pristine cobalt (0001) substrate, surface Co atom (bonded to 9 Co, and to Mo of the adsorbate; 0.1 Å below the adsorbate-free surface's top heavy atom) beside intact adsorbed MoO2Cl2, 1.19 nm⁻² coverage
functional: r²SCAN on r²SCAN+rVV10 geometries
remark: partly dissociated, with a bond stretched by over 18%; at best metastable, as a reacted form is lower
Co Bader charge (ground state): -0.12 e
final-state partial charge on Co from Bader analysis, including the charge of the core hole: -0.19 e
local spin magnetic moment on Co in the ground state: 1.60 Bohr magnetons
local spin magnetic moment on Co in the core-hole state: 0.30 Bohr magnetons

uncovered (111) face of CoSi$_{2}$ with a terminal silicon–cobalt–silicon trilayer, surface Co atom (bonded to 7 Si, and to N of the adsorbate; 0.6 Å below the adsorbate-free surface's top heavy atom) beside intact adsorbed Co(CO)3(NO), 0.91 nm⁻² coverage
functional: r²SCAN on r²SCAN+rVV10 geometries
remark: at best metastable, as a reacted form is lower
Co Bader charge (ground state): -0.75 e
final-state partial charge on Co from Bader analysis, including the charge of the core hole: -0.53 e